| compound | system | functional | remark | E$_{ads}$ (negative for stable adsorption) [eV] |
|---|---|---|---|---|
| COS adsorbed on α-quartz SiO2(0001) with 9.7 geminal silanols per nm² | coverage 0.70 per nm², intact | ωB97M-V//r2SCAN+rVV10 | the same calculation in r2SCAN+rVV10 missed its lab check | -0.25 |
| pyridine adsorbed on Si(100)-(2×1), with one F on each dimer atom | molecular adsorbate, areal density 0.85 nm⁻² | ωB97M-V//r2SCAN+rVV10 | not checked against measurements; at best metastable, as a reacted form is lower in r2SCAN+rVV10 | -0.66 |